Simulation summary

Calculations on Ti₂Mo₂Ru [I4/mmm] with hybrid DFT (HSE06) (remark: doubtful: it includes the strain energy of another functional's geometry) yield an energy of formation of -0.51 eV/atom.

Calculations on NdPdPb₂ [Cmcm] with PET-OMat-S (machine-learned potential) yield an energy of formation of -0.42 eV/atom.

With r²SCAN+SOC, we obtain for BaSrF₂ [R3̄m] an energy of formation of -3.10 eV/atom.

With AM05, we obtain for Cs₂Rb₂Ag₃AuS₂Se₂ [P1] (remark: doubtful: it includes the strain energy of another functional's geometry) an energy of formation of -0.73 eV/atom.

Calculations on Ti₃Pt₄Bi₄ [I4̄2m] with DFT (r2SCAN) yield an energy of formation of -0.60 eV/atom.

Calculations on ZrPd₂Au [I4/mmm] with r²SCAN-L (remark: doubtful: it includes the strain energy of another functional's geometry) yield an energy of formation of -0.68 eV/atom.

With r²SCAN-L, we obtain for Hf₄TiW [Amm2] an energy of formation of 0.11 eV/atom.

With rMS-RPBEl, we obtain for a sheet of Sn2HfSiO6 [R3] (1 layer) (remark: doubtful: it includes the strain energy of another functional's geometry) an energy of formation of -2.15 eV/atom.

With optB88-vdW, we obtain for LaIr₂Al₂ [P4/nmm] (remark: doubtful: it includes the strain energy of another functional's geometry) an energy of formation of -0.90 eV/atom.

Calculations on Sr₃MgC₈ [Cm] with BEEF-vdW (remark: doubtful: it includes the strain energy of another functional's geometry) yield an energy of formation of -0.06 eV/atom.

With hybrid DFT (HSE06), we obtain for Sr₂Au₃Ga₆ [P6̄2m] (remark: doubtful: it includes the strain energy of another functional's geometry) an energy of formation of -0.51 eV/atom.

With hybrid DFT (HSE06), we obtain for RaIrPtO6 [P312] (remark: doubtful: it includes the strain energy of another functional's geometry) an energy of formation of -1.10 eV/atom.

Calculations on AgBrCl [Cm] with mBEEF (remark: doubtful: it includes the strain energy of another functional's geometry) yield an energy of formation of -0.41 eV/atom.

With hybrid DFT (HSE06), we obtain for Cu₂GeS₃ [Fdd2] (remark: doubtful: it includes the strain energy of another functional's geometry) an energy of formation of -0.42 eV/atom. Experimentally, Cu2GeS3 (Cc) has a formation enthalpy of -226 kJ/mol (298 K, EMF).

With SOGGA, we obtain for LaYBi [I4/mmm] (remark: doubtful: it includes the strain energy of another functional's geometry) an energy of formation of -0.72 eV/atom.

Calculations on Y₈Ti [I4/mmm] with DFT (r2SCAN) yield an energy of formation of 0.14 eV/atom.

Calculations on CdZn₃Se₂Te₂ [R3m] with hybrid DFT (HSE06) yield an energy of formation of -0.71 eV/atom.

Calculations on Mg₃CrN₄ [C2/m] with PET-OMat-S+D3(BJ) (machine-learned potential) yield an energy of formation of -0.86 eV/atom.

Calculations on a two-dimensional crystal of P₂WO₈ [P3̄m1] (1 layer thick) with DFT (PBEsol) (remark: doubtful: it includes the strain energy of another functional's geometry) yield an energy of formation of -1.99 eV/atom.

Calculations on YSc₅Ga₂O₂ [Amm2] with DFT (PBEsol) yield an energy of formation of -1.57 eV/atom.

With MACE-MPA-0 (machine-learned potential), we obtain for BaMgRu2O8 [I-4] an energy of formation of -1.53 eV/atom.

With MACE-MPA-0 (machine-learned potential), we obtain for NiSbTe [P2₁3] an energy of formation of -0.22 eV/atom.

Calculations on Be₂Hf [P6/mmm] with hybrid DFT (HSE06) (remark: doubtful: it includes the strain energy of another functional's geometry) yield an energy of formation of -0.20 eV/atom.

With DFT (r2SCAN), we obtain for CuCd2AlSe4 [I-4] an energy of formation of -0.75 eV/atom.

With OFR2, we obtain for marcasite-type RuP₂ an energy of formation of -0.66 eV/atom.

With hybrid DFT (HSE06), we obtain for Cs4Mg2Pb2AsP3 [Fmm2] (remark: doubtful: it includes the strain energy of another functional's geometry) an energy of formation of -0.35 eV/atom.

Calculations on In₂Al₃As₅ [Cm] with PET-MAD-S 1.6 (machine-learned potential) yield an energy of formation of -0.51 eV/atom.

Calculations on Sr₂RuH₆ [Fm3̄m] with hybrid DFT (HSE06) yield an energy of formation of -0.71 eV/atom.

With MACE-MPA-0 (machine-learned potential), we obtain for Fe₂CoNi₃ [Cmmm] an energy of formation of -0.05 eV/atom.

With DFT (r2SCAN), we obtain for In₄Al₃P₅Sb₂ [Cm] an energy of formation of -0.40 eV/atom.

Calculations on Ta₃NbAs₂P₂ [Cm] with BLYP (remark: doubtful: it includes the strain energy of another functional's geometry) yield an energy of formation of -0.56 eV/atom.

With PET-OMat-S (machine-learned potential), we obtain for V₈W [I4/mmm] an energy of formation of -0.02 eV/atom.